Computed values

[r²SCAN+U] NaV4O8 (#2), element: Na: average deinsertion voltage V_av (100% of Na removed) = 2.86 V
[r²SCAN+U] NaV2O4 (Pnma), element: Na: average deinsertion voltage V_av (100% of Na removed) = 2.76 V